DFT results

PBE0-D3(BJ) run on gas-phase reaction Ti(C5Me5)(OiPr)3 → Ti(C5Me5)H(OiPr)2 + Me2CO (remark: not checked against measurements) finished: one-step enthalpic barrier at 298 K = 210.7 kJ mol⁻¹, one-step entropy change on activation at 298 K and 1 bar = -15 J/(mol K)
ωB97M(2)//PBE0-D3(BJ) run on the gas-phase reaction Ge(NEtMe)2 → Ge(NHMe)(NEtMe) + C2H4 (remark: not checked against measurements) finished: one-step enthalpic barrier at 298 K = 284.7 kJ mol⁻¹
ωB97M(2)//PBE0-D3(BJ) run on the gas-phase reaction BH3 + H2O → BH2(OH) + H2 (remark: not checked against measurements; the barrier from the reactants' complex may be much higher) finished: one-step barrier height in enthalpy at 298 K with respect to the free reactants = 38.7 kJ mol⁻¹
r²SCAN-D4//PBE0-D3(BJ) run on gas-phase reaction Sn(OEt)4 + NH3 → Sn(NH2)(OEt)3 + EtOH (remark: not checked against measurements; the saddle lies below the separated products; the barrier from the reactants' complex may be much higher) finished: one-step barrier height in enthalpy at 298 K with respect to the free reactants = -4.4 kJ mol⁻¹
ωB97M(2)//PBE0-D3(BJ) run on the gas-phase reaction SiH4 + H2S → SiH3(SH) + H2 (remark: not checked against measurements; the barrier from the reactants' complex may be much higher) finished: one-step barrier height in enthalpy at 298 K with respect to the free reactants = 213.3 kJ mol⁻¹
ωB97M-V//PBE0-D3(BJ) run on gas-phase reaction Al(CH3CH(CH3)O)(CH3)2 → AlH(CH3)2 + CH3C(CH3)O (remark: this method missed its lab check on main-group barriers; the saddle lies below the separated products) finished: enthalpy barrier at 298 K for one step = 133.0 kJ mol⁻¹
ωB97M-V//PBE0-D3(BJ) in PySCF run on gas-phase reaction Si3H8 + NH3 → SiH(SiH3)2(NH2) + H2 (remark: not checked against measurements; the barrier from the reactants' complex may be much higher) finished: one-step barrier height in enthalpy at 298 K with respect to the free reactants = 151.2 kJ mol⁻¹
r²SCAN-D4//PBE0-D3(BJ) run on gas-phase reaction ZnCl(NiPr2) → ZnHCl + iPrN=CMe2 (remark: not checked against measurements) finished: one-step enthalpic barrier at 298 K = 153.6 kJ mol⁻¹
ωB97M(2)//PBE0-D3(BJ) run on gas-phase reaction SiH3(NEt2) + HF → SiH2F(NEt2) + H2 (remark: not checked against measurements; the barrier from the reactants' complex may be much higher) finished: one-step barrier height in enthalpy at 298 K with respect to the free reactants = 99.6 kJ mol⁻¹
PW6B95-D3(BJ)//ωB97X-D3(BJ) run on gas-phase reaction Al(CH3CH(CH3)O)(CH3)2 + SiH3OH → Al(CH3CH(CH3)O)(OSiH3)(CH3) + CH4, second reactant: a molecular model of a lone silanol, in its smallest model; surface modeled: silica (remark: not checked against measurements) finished: 298 K activation enthalpy for the singlet channel measured from the separated-reactant asymptote = -20.6 kJ mol⁻¹
CCSD(T)//ωB97X-D3(BJ) run on vapor-phase HCl addition to WO2Cl2 producing WO(OH)Cl3 (remark: not checked against measurements; part of the path wasn't followed, so the barrier may be higher; its basis overbinds saddles with such heavy atoms, so the barrier is probably too low) finished: 298 K activation enthalpy for the singlet channel measured from the separated-reactant asymptote = 42.7 kJ mol⁻¹
r²SCAN-D4//PBE0-D3(BJ) run on gas-phase reaction Sn(NEtMe)2 → SnH(NEtMe) + MeN=CHMe (remark: not checked against measurements) finished: one-step enthalpic barrier at 298 K = 118.7 kJ mol⁻¹